Computed values

Task: estimate the PET-MAD-S 1.6+D3(BJ) (machine-learned potential) result for Al2S2Te (C2/m).
Answer: G_Hill 17.70 GPa, polycrystalline Young's modulus (Hill) 44.10 GPa, maximum zone-centre vibrational frequency of the computational cell 479.6 cm⁻¹ and Poisson's ratio νH in the Hill approximation 0.246

Q: What does SevenNet-l3i5 (machine-learned potential) give for CdHg2Te3 (Cmc21)?
A: The G_Hill is 11.41 GPa, the polycrystalline Young's modulus (Hill) is 30.77 GPa, the maximum zone-centre vibrational frequency of the computational cell is 134.8 cm⁻¹, the ΔH_mix relative to CdTe (P63mc) and HgTe (P63mc) is 3.194 meV/atom, the Poisson's ratio νH in the Hill approximation is 0.349 and the polycrystalline P-wave velocity is 2.703 km s⁻¹.

Q: What does GGA-PBEsol give for InBN2 (I-42d)?
A: The G_Hill is 124.2 GPa, the polycrystalline Young's modulus (Hill) is 315.6 GPa, the elastic constant C11 is 418.3 GPa, the elastic constant C12 is 143.6 GPa and the elastic constant C13 is 184.2 GPa.

Task: estimate the MACE-MPA-0 (machine-learned potential) result for HfInSe (P4/nmm).
Answer: G_Hill 26.31 GPa, polycrystalline Young's modulus (Hill) 71.75 GPa, elastic constant C11 102.5 GPa, elastic constant C12 98.60 GPa, elastic constant C13 49.98 GPa and elastic constant C33 192.2 GPa

Q: What does GGA-PBEsol give for Mg4S2SeTe (I-42m)?
A: The G_Hill is 15.17 GPa, the polycrystalline Young's modulus (Hill) is 41.21 GPa, the elastic constant C11 is 62.02 GPa, the elastic constant C12 is 42.77 GPa and the elastic constant C13 is 42.92 GPa.

Q: What does PET-MAD-S 1.6 (machine-learned potential) give for Mg7HgO8 (Pmmm)?
A: The G_Hill is 93.06 GPa, the polycrystalline Young's modulus (Hill) is 231.5 GPa, the Poisson's ratio νH in the Hill approximation is 0.244, the polycrystalline P-wave velocity is 7.313 km s⁻¹, the vt (polycrystal) is 4.256 km s⁻¹ and the θD from the mean sound velocity is 650.9 K.

Task: estimate the GGA-PBEsol result for GeSn3O8 (Pmmm).
Answer: G_Hill 92.11 GPa, polycrystalline Young's modulus (Hill) 239.2 GPa, Poisson's ratio νH in the Hill approximation 0.299, polycrystalline P-wave velocity 6.935 km s⁻¹, vt (polycrystal) 3.716 km s⁻¹ and θD from the mean sound velocity 546.6 K

Task: estimate the GGA-PBEsol result for BaSr3CaO5 (Cm).
Answer: G_Hill 52.73 GPa, polycrystalline Young's modulus (Hill) 132.6 GPa, maximum zone-centre vibrational frequency of the computational cell 371.5 cm⁻¹, Poisson's ratio νH in the Hill approximation 0.258, polycrystalline P-wave velocity 5.629 km s⁻¹ and vt (polycrystal) 3.217 km s⁻¹

Task: estimate the PET-OMAD-S (machine-learned potential) result for ScAlO3 (scandium aluminate) (R3c).
Answer: G_Hill 99.55 GPa, polycrystalline Young's modulus (Hill) 253.2 GPa, elastic constant C11 371.5 GPa, elastic constant C12 173.3 GPa, elastic constant C13 100.5 GPa and elastic constant C33 240.1 GPa
Measurements on ScAlO3 (perovskite, Pnma) find a shear modulus of 140 GPa (isotropic aggregate).

Task: estimate the GGA-PBEsol result for LiKAl2S4 (I-4).
Answer: G_Hill 14.67 GPa, polycrystalline Young's modulus (Hill) 38.33 GPa, elastic constant C11 76.58 GPa, elastic constant C12 25.85 GPa and elastic constant C13 26.48 GPa

Task: estimate the MACE-MPA-0 (machine-learned potential) result for PbGeSi6 (Cm).
Answer: G_Hill 34.44 GPa, polycrystalline Young's modulus (Hill) 89.17 GPa, Poisson's ratio νH in the Hill approximation 0.295, polycrystalline P-wave velocity 5.393 km s⁻¹, vt (polycrystal) 2.910 km s⁻¹ and θD from the mean sound velocity 340.6 K

Task: estimate the PET-OMat-S (machine-learned potential) result for NaLiBe2Sb2 (P-3m1).
Answer: G_Hill 19.36 GPa, polycrystalline Young's modulus (Hill) 49.27 GPa, elastic constant C11 106.4 GPa, elastic constant C12 22.96 GPa, elastic constant C13 16.57 GPa and elastic constant C33 38.75 GPa

Q: What does PET-OMat-S (machine-learned potential) give for TiMnRhPb (F-43m)?
A: The G_Hill is 62.59 GPa, the polycrystalline Young's modulus (Hill) is 167.0 GPa, the elastic constant C11 is 239.5 GPa, the elastic constant C12 is 131.9 GPa, the elastic constant C44 is 69.26 GPa and the Poisson's ratio νH in the Hill approximation is 0.334.

Task: estimate the GGA-PBEsol result for CuAgCdSnS4 (I-4).
Answer: G_Hill 20.23 GPa, polycrystalline Young's modulus (Hill) 55.24 GPa, maximum zone-centre vibrational frequency of the computational cell 329.7 cm⁻¹, ΔH_mix relative to Cu2CdSnS4 (I-42m) and Ag2CdSnS4 (I-42m) -2.516 meV/atom, Poisson's ratio νH in the Hill approximation 0.365 and polycrystalline P-wave velocity 4.380 km s⁻¹

Q: What does SevenNet-0 (machine-learned potential) give for ZnZrPbO5 (P-1)?
A: The G_Hill is 44.17 GPa, the polycrystalline Young's modulus (Hill) is 118.8 GPa, the Poisson's ratio νH in the Hill approximation is 0.345, the polycrystalline P-wave velocity is 5.212 km s⁻¹, the vt (polycrystal) is 2.537 km s⁻¹ and the θD from the mean sound velocity is 357.1 K.

Q: What does PET-OMAD-S (machine-learned potential) give for HfPbGe2O8 (Cmmm)?
A: The G_Hill is 86.65 GPa, the polycrystalline Young's modulus (Hill) is 227.1 GPa, the Poisson's ratio νH in the Hill approximation is 0.310, the polycrystalline P-wave velocity is 6.251 km s⁻¹, the vt (polycrystal) is 3.279 km s⁻¹ and the θD from the mean sound velocity is 486.3 K.

Task: estimate the SG4 result for SrZrF6 (Fm-3m).
Answer: G_Hill 18.77 GPa, polycrystalline Young's modulus (Hill) 49.97 GPa and Poisson's ratio νH in the Hill approximation 0.331

Q: What does SevenNet-0 (machine-learned potential) give for Ti5NbC3 (P31m)?
A: The G_Hill is 62.09 GPa, the polycrystalline Young's modulus (Hill) is 162.1 GPa, the maximum zone-centre vibrational frequency of the computational cell is 654.4 cm⁻¹, the ΔH_mix relative to Nb2C (P-3m1) and Ti2C (P-3m1) is -11.58 meV/atom, the Poisson's ratio νH in the Hill approximation is 0.305 and the polycrystalline P-wave velocity is 6.613 km s⁻¹.

Task: estimate the MACE-MPA-0 (machine-learned potential) result for Sr9Te2Se (C2/m).
Answer: G_Hill 8.78 GPa, polycrystalline Young's modulus (Hill) 22.30 GPa, Poisson's ratio νH in the Hill approximation 0.270, polycrystalline P-wave velocity 2.915 km s⁻¹, vt (polycrystal) 1.637 km s⁻¹ and θD from the mean sound velocity 149.8 K

Q: What does MACE-MPA-0 (machine-learned potential) give for CdHg2MnS4 (Cm) (remark: not the ground state)?
A: The G_Hill is 14.29 GPa, the polycrystalline Young's modulus (Hill) is 39.04 GPa, the Poisson's ratio νH in the Hill approximation is 0.365, the polycrystalline P-wave velocity is 3.448 km s⁻¹, the vt (polycrystal) is 1.588 km s⁻¹ and the θD from the mean sound velocity is 180.9 K.

Q: What does PET-OMat-S (machine-learned potential) give for C3GeSi6 (R3m)?
A: The G_Hill is 70.42 GPa, the polycrystalline Young's modulus (Hill) is 176.3 GPa, the elastic constant C11 is 186.3 GPa, the elastic constant C12 is 41.66 GPa, the elastic constant C13 is 93.92 GPa and the elastic constant C33 is 293.3 GPa.

Q: What does GGA-PBEsol give for ScInS2 (R-3m)?
A: The G_Hill is 31.70 GPa, the polycrystalline Young's modulus (Hill) is 79.71 GPa, the elastic constant C11 is 100.3 GPa, the elastic constant C12 is 26.54 GPa and the elastic constant C13 is 32.02 GPa.

Task: estimate the GGA-PBEsol result for ZnAl2ZrN4 (Pm).
Answer: G_Hill 70.78 GPa, polycrystalline Young's modulus (Hill) 186.6 GPa, Poisson's ratio νH in the Hill approximation 0.318, polycrystalline P-wave velocity 7.566 km s⁻¹ and vt (polycrystal) 3.906 km s⁻¹

Q: What does SevenNet-l3i5 (machine-learned potential) give for Rb2AuF (R-3m)?
A: The G_Hill is 5.75 GPa, the polycrystalline Young's modulus (Hill) is 15.06 GPa, the elastic constant C11 is 18.62 GPa, the elastic constant C12 is 10.98 GPa, the elastic constant C13 is 8.88 GPa and the elastic constant C33 is 24.40 GPa.

Q: What does PET-OMat-S+D3(BJ) (machine-learned potential) give for Ca2TaN3 (C2/c)?
A: The G_Hill is 52.89 GPa, the polycrystalline Young's modulus (Hill) is 139.2 GPa, the Poisson's ratio νH in the Hill approximation is 0.316, the polycrystalline P-wave velocity is 5.963 km s⁻¹, the vt (polycrystal) is 3.095 km s⁻¹ and the θD from the mean sound velocity is 416.4 K.

Task: estimate the PET-OMAD-S (machine-learned potential) result for Al3Ga3P4As2 (P3m1).
Answer: G_Hill 41.44 GPa, polycrystalline Young's modulus (Hill) 105.2 GPa, elastic constant C11 139.3 GPa, elastic constant C12 48.83 GPa, elastic constant C13 39.11 GPa and elastic constant C33 149.6 GPa

Task: estimate the WC result for Ba2PdO4 (Cmmm).
Answer: G_Hill 35.67 GPa, polycrystalline Young's modulus (Hill) 94.10 GPa, Poisson's ratio νH in the Hill approximation 0.319, polycrystalline P-wave velocity 4.949 km s⁻¹, vt (polycrystal) 2.551 km s⁻¹ and θD from the mean sound velocity 317.2 K

Q: What does GGA-PBEsol give for In4NP2As (Pm)?
A: The G_Hill is 30.64 GPa, the polycrystalline Young's modulus (Hill) is 80.53 GPa, the Poisson's ratio νH in the Hill approximation is 0.314, the calculated Vickers hardness (empirical relation) is 4.626 GPa, the polycrystalline P-wave velocity is 4.544 km s⁻¹ and the vt (polycrystal) is 2.365 km s⁻¹.

Task: estimate the GGA-PBEsol result for LiBiTi2O6 (Pmm2).
Answer: G_Hill 33.08 GPa, polycrystalline Young's modulus (Hill) 84.13 GPa, Poisson's ratio νH in the Hill approximation 0.272, polycrystalline P-wave velocity 4.496 km s⁻¹ and vt (polycrystal) 2.517 km s⁻¹

Q: What does PET-OMAD-S (machine-learned potential) give for YIn2GaN4 (Pmm2)?
A: The G_Hill is 45.40 GPa, the polycrystalline Young's modulus (Hill) is 122.2 GPa, the Poisson's ratio νH in the Hill approximation is 0.345, the polycrystalline P-wave velocity is 5.577 km s⁻¹, the vt (polycrystal) is 2.710 km s⁻¹ and the θD from the mean sound velocity is 368.3 K.

Task: estimate the vdW-DF result for HfRuBr6 (P-31m).
Answer: G_Hill 6.55 GPa, polycrystalline Young's modulus (Hill) 16.48 GPa, elastic constant C11 15.94 GPa, elastic constant C12 4.55 GPa, elastic constant C13 5.47 GPa and elastic constant C33 53.56 GPa

Q: What does PET-OMAD-S (machine-learned potential) give for CdIn2TeSSe2 (P1)?
A: The G_Hill is 14.94 GPa, the polycrystalline Young's modulus (Hill) is 38.00 GPa, the maximum zone-centre vibrational frequency of the computational cell is 289.7 cm⁻¹, the ΔH_mix relative to CdIn2S2Se2 (C2) and CdIn2Te2Se2 (C2) is 2.794 meV/atom, the Poisson's ratio νH in the Hill approximation is 0.272 and the polycrystalline P-wave velocity is 2.980 km s⁻¹.